cyclo[CH2CH2CH2CH2CH] adsorbed on Mo(111) | rev-vdW-DF2 (remark: this method missed its lab check) | formation energy (against CH4(g) and H2(g)): 3.12 eV
SiCl2OC(CH3)(CHC(CH3)(O)) adsorbed on Si-terminated IrSi(011) (axes b < a < c) | RPBE//rev-vdW-DF2 (remark: the same calculation in rev-vdW-DF2 missed its lab check; some starts fell apart, so it may be short-lived) | formation energy (against CH4(g), H2O(g), SiH4(g), HCl(g) and H2(g)): 3.59 eV
AlH₂(N(CH₃)₃) on the (111) surface of iridium | RPBE//rev-vdW-DF2 (remark: the same calculation in rev-vdW-DF2 missed its lab check) | formation energy (against Al(s), CH4(g), NH3(g) and H2(g)): 0.32 eV
CH₃C(CH₂)O on the (0001) surface of ruthenium | optB88-vdW//rev-vdW-DF2 (remark: the same calculation in rev-vdW-DF2 missed its lab check) | formation energy (against CH4(g), H2O(g) and H2(g)): 1.80 eV
Sc(CH₃C(CH₂)CH₃)Br₂(ads) on Al₃Sc(111) (Al/Sc termination) | rev-vdW-DF2 (remark: this method missed its lab check) | formation energy (against Sc(s), HBr(g), CH4(g) and H2(g)): -2.82 eV
CCCH₂CHO on the (110) surface of tungsten | RPBE//rev-vdW-DF2 (remark: the same calculation in rev-vdW-DF2 missed its lab check) | formation energy (against CH4(g), H2O(g) and H2(g)): 4.01 eV
F at an interstitial site in a-In₂O₃, fluoride site at q = -1, F–In bond lengths 2.15 and 2.17 Å, Fermi level at the CBM, referenced to ½F₂ | HSE06 (relaxed in HSE06) (remark: a learned potential made the glass; not checked against measurements; one site in one model) | formation energy (charge -1): -2.57 eV
cyclo[C(CH2CH3)(O)CHCHCHCH] adsorbed on Rh(111) | optB88-vdW//rev-vdW-DF2 (remark: the same calculation in rev-vdW-DF2 missed its lab check) | formation energy (against CH4(g), H2O(g) and H2(g)): 5.81 eV